First-principles data

Q: What does DFT-PBEsol give for FeCd₂ in Cmcm (cell parameters taken from FeZn₂)?
A: The min. optical phonon freq. at Γ (imag. as negative) is 75.28 cm-1.

Task: estimate the PET-OMat-S (machine-learned potential) result for Hf₂N₂Se in P6₃/mmc (+1.5% biaxial strain parallel to (0001)).
Answer: E_strain 7.427 meV/atom and mean in-plane normal stress in the tension-positive convention 5.009 GPa

Q: What does DFT (r2SCAN) give for Mg₃Cu₆Al₂Ga in C2/m?
A: The longitudinal wave velocity of the polycrystalline aggregate is 5.390 km s⁻¹, the aggregate shear-wave velocity V_S is 2.933 km s⁻¹ and the Debye characteristic temperature from elastic data is 405.8 K.

Task: estimate the DFT (r2SCAN) result for Li₂Tl₂STe₂Se in C2.
Answer: V/N 29.6 Å^3/atom

Task: estimate the DFT (r2SCAN) result for PtZnSi in P4/nmm.
Answer: calculated energy band gap 0.00 eV

Task: estimate the WC result for In₂O₃ in C2/m.
Answer: calculated direct gap E_g,dir 0.675 eV
As measured, In2O3 (cubic, Ia-3) has a band gap of 2.8 eV (direct).

Q: What does PET-MAD-S 1.6 (machine-learned potential) give for AgTaNbMo3 in Cmm2?
A: The G_H is 45.39 GPa, the E_Hill is 124.3 GPa, the polycrystalline Poisson's ratio ν (Hill average) is 0.369, the longitudinal wave velocity of the polycrystalline aggregate is 4.445 km s⁻¹, the aggregate shear-wave velocity V_S is 2.022 km s⁻¹ and the Debye characteristic temperature from elastic data is 265.6 K.

Task: estimate the r2SCAN+SOC result for HfRh₂Ga in I4/mmm.
Answer: N(E) within ~0.4 eV of E_F 0.539 states/eV per atom